According to r²SCAN, Ba2Au3In4Sn [P-4m2, #115] has an electrons per atom (filled shells, Ba 5p) of 6.0, a band centre from the Fermi level (filled shells, Ba 5p) of -13.84 eV, an electrons per atom (filled shells, Au 5d) of 9.7, a band centre from the Fermi level (filled shells, Au 5d) of -4.63 eV, an electrons per atom (filled shells, In 5s) of 1.4 and a band centre from the Fermi level (filled shells, In 5s) of -5.42 eV.